Task: estimate the MACE-MPA-0 (machine-learned potential) result for AuSn2 (R-3m, No. 166) (remark: doubtful).
Answer: lowest optical phonon at the zone centre (negative if imaginary) 93.61 cm⁻¹

Task: estimate the HSE06 result for V8N (Fm-3m, No. 225) (remark: without LO-TO splitting).
Answer: highest zone-center phonon 652 cm⁻¹

Q: What does PBEsol give for ZrTiGe2 (P2/m, No. 10)?
A: The volume is 17.1 Å³ per atom.

Q: What does DD-RSH-CAM give for CaSnWO6 (P312, No. 149)?
A: The calculated band gap is 5.45 eV.

Task: estimate the PBEsol+D3(BJ) result for CdBe3SeTe3 (Amm2, No. 38).
Answer: volume 22.6 Å³ per atom

Q: What does r2SCAN give for CsRb2InBr4 (P2/m, No. 10)?
A: The volume is 42.1 Å³ per atom.

Q: What does rSCAN give for Sn3S5Te (P31m, No. 157)?
A: The electron effective mass is 0.40 electron masses.

Q: What does r2SCAN give for AlNbO4 (Cmmm) (remark: without LO-TO splitting)?
A: The highest zone-center phonon is 839 cm⁻¹.

Task: estimate the PBEsol result for FeZn3Te4 (P-42m, No. 111).
Answer: transverse speed of sound in a polycrystal 1.913 km/s and elastic Debye temperature 211.2 K

Q: What does HSE06 give for KAg3ZrSe4 (P-43m, No. 215)?
A: The lowest optical phonon at the zone centre (negative if imaginary) is 39.21 cm⁻¹.

Task: estimate the AM05 result for C2GeSi7 (R3m) (remark: doubtful: it includes the strain energy of another functional's geometry).
Answer: formation energy 0.32 eV per atom

Q: What does LDA+U give for Cu3VS3Te (R3m, No. 160)?
A: The hole mass (harmonic mean over directions) is 0.518 m_e, the shear modulus (Hill average) is 26.35 GPa, the Young's modulus (Hill average) is 66.52 GPa, the elastic constant C11 is 78.71 GPa and the elastic constant C12 is 27.17 GPa.

Q: What does HSE06 give for Pb4ZnS3Se2 (I4mm, No. 107)?
A: The density is 7.209 g/cm³, the mean distance to the nearest neighbour is 2.653 Å, the lattice constant a is 4.222 Å, the lattice constant c is 29.67 Å and the mean distance from the Zn site to its 6 nearest neighbours is 2.805 Å.

Task: estimate the PBEsol result for Zr2MoWGe4Si4 (C222).
Answer: density of states within about 0.4 eV of the Fermi level 0.339 states/eV per atom, shear modulus (Hill average) 97.63 GPa, Young's modulus (Hill average) 241.1 GPa, Poisson's ratio (Hill average) 0.235, longitudinal speed of sound in a polycrystal 6.035 km/s and transverse speed of sound in a polycrystal 3.553 km/s

Q: What does TASK give for GaInAsBi (P3m1) (on the lattice of GaInAsSb)?
A: The calculated band gap is 0.00 eV.

Task: estimate the PBEsol result for ZnGa2PbN4 (Pmm2, No. 25).
Answer: volume 12.9 Å³ per atom

Q: What does PBEsol give for Cr4Ru (I4/m, No. 87) (+2% biaxial strain in the (001) plane)?
A: The lowest optical phonon at the zone centre (negative if imaginary) is 141.4 cm⁻¹.

Q: What does LAK give for HfZrRu2Sb2 (P-4m2) (-1.2% uniaxial strain along [110])?
A: The density of states within about 0.2 eV of the Fermi level is 1.265 states/eV per atom, the energy relative to the unstrained cell is 1.450 meV/atom and the uniaxial stress, positive in tension is -1.832 GPa.

Q: What does r2SCAN give for CrPbS2 (R-3m, No. 166)?
A: The density of states within about 0.2 eV of the Fermi level is 0.456 states/eV per atom, the mean Fermi velocity is 3.791 10⁵ m/s, the spin polarisation near the Fermi level is 72.88 % and the largest spin moment on one atom is 2.847 μB.

Task: estimate the rVV10 result for ZrTiTe4 (P2/m).
Answer: volume 29.7 Å³ per atom

Task: estimate the AM05 result for HfSiC2 (Pmc2_1, No. 26) (-3.6% biaxial strain in the (001) plane) (remark: doubtful: the gap is so narrow that the bands may be crossed or inverted).
Answer: calculated band gap 0.11 eV

Task: estimate the PET-OMat-S (machine-learned potential) result for V7Ge (Pm-3).
Answer: shear modulus (Hill average) 74.68 GPa, Young's modulus (Hill average) 196.7 GPa, elastic constant C11 281.5 GPa, elastic constant C12 127.6 GPa, elastic constant C44 73.21 GPa and Poisson's ratio (Hill average) 0.317

Q: What does PBEsol give for In3GaP3Sb (R3m) (-1.5% uniaxial strain along [1-100]) (remark: without LO-TO splitting)?
A: The highest zone-center phonon is 348 cm⁻¹.

Q: What does r2SCAN+SOC give for In5AlAs2Sb4 (P3m1, No. 156) (-1% biaxial strain in the (0001) plane) (remark: doubtful: so small a gap may close between the k-points)?
A: The calculated band gap is 0.04 eV.

Q: What does MN12-SX give for Hg3GeS4 (P1, No. 1)?
A: The calculated smallest direct gap is 2.360 eV.

Task: estimate the HISS result for HfTi2V6Mn3 (Immm) (-3.6% biaxial strain in the (001) plane).
Answer: density of states within about 0.4 eV of the Fermi level 0.578 states/eV per atom, energy relative to the unstrained cell 49.62 meV/atom and mean in-plane stress, positive in tension -16.89 GPa

Q: What does SevenNet-l3i5 (machine-learned potential) give for Ca2La4Sn2AsN (I4/mmm, No. 139)?
A: The formation energy is -0.91 eV per atom.

Q: What does r2SCAN give for LiC2S2 (C2/m)?
A: The formation energy is -0.17 eV per atom.

Task: estimate the HSE06 result for LaTi2GaC (P4/mmm) (remark: doubtful).
Answer: volume 19.3 Å³ per atom

Task: estimate the r2SCAN result for Sc2N (P63mc) (+3.6% biaxial strain in the (11-20) plane).
Answer: density of states within about 0.2 eV of the Fermi level 0.787 states/eV per atom, energy relative to the unstrained cell 28.17 meV/atom and mean in-plane stress, positive in tension 7.309 GPa

Task: estimate the LDA result for WCu2Ni (I4/mmm, No. 139).
Answer: volume 11.8 Å³ per atom

Task: estimate the LDA result for Ca2GeTe3 (P-3m1, No. 164).
Answer: formation energy -1.12 eV per atom